DFT results

Formula; System; Theory; Remark; Result
SiO2(101) (α-cristobalite, OSiMe3: 2.4 nm⁻², OH: 2.4 nm⁻²); "C atom (in a molecule with no bond to the surface; bonded to 2 H, C and Si) of intact adsorbed (3-aminopropyl)triethoxysilane, coverage 0.61 per nm²"; r²SCAN ΔSCF on r²SCAN+rVV10 geometries; "not checked against measurements; one of several forms of this termination"; "core-level C 1s binding-energy shift (relative to C bonded to 2 H, C and Si in gaseous APTES) -0.45 eV; initial-state part of the C 1s shift (relative to C bonded to 2 H, C and Si in gaseous APTES) 0.33 eV; final-state (screening) part of the C 1s shift (relative to C bonded to 2 H, C and Si in gaseous APTES) -0.78 eV"
(-111) face of monoclinic-phase HfO2 hydroxylated to 2.3 terminal and 2.3 bridging OH nm⁻² with 2.3 coadsorbed H2O nm⁻²; C atom (bonded to 2 H, C and S) of intact adsorbed EtSH, coverage 0.76 per nm²; PBEsol ΔSCF on r²SCAN+rVV10 geometries; not checked against measurements; C 1s XPS binding-energy shift relative to C bonded to 2 H, C and S in gas-phase C2H5SH -1.04 eV